First-principles data

| crystal | symmetry | case | functional | remark | result | experiment |
|---|---|---|---|---|---|---|
| IrMn8Nb3 | No. 156 | neutral Nb-site vacancy (next to 1 Ir, 12 Mn and 3 Nb), supercell of 36 atoms | SOGGA | - | density of states within about 0.4 eV of the Fermi energy 1.257 states/eV per atom | - |
| SnSrTeO6 | No. 149 | Ge incorporated on the Sn sublattice, 1 of 6 replaced | HSE | doubtful: it includes the strain energy of another functional's geometry | substitutional energy -0.17 eV | - |
| CsHSe | No. 11 | - | GGA-PBEsol | - | formation energy -0.72 eV atom⁻¹ | CsHSe (Pm-3m): formation enthalpy = -36.7 kcal/mol, or -0.53 eV/atom (298 K) |
| HgMg5O6 | No. 12 | - | r2SCAN+D3(BJ) | - | conduction-band effective mass 0.37 mₑ | - |
| Cd4Se3Te | P3m1 | neutral Cd-on-Te antisite (site 1 of 2), 48-atom cell, from the pure elements | r²SCAN | doubtful | defect formation enthalpy ΔHf 3.14 eV | - |
| GdCu2Ge2 | I4/mmm | (100) surface, 6.0 Å film | r²SCAN | doubtful: it includes the strain energy of another functional's geometry | surface energy per unit area 1.52 J/m² | - |
| MoTaO4 | No. 65 | (100) slab, 10.4-Å-thick slab | HISS | - | density of states within about 0.2 eV of the Fermi energy 0.271 states/eV per atom | - |
| Ge3N4 | - | (0001) film, about 8 Å thick, with As for the outermost N | MS2 | - | conduction band minimum below the vacuum level 4.53 eV | - |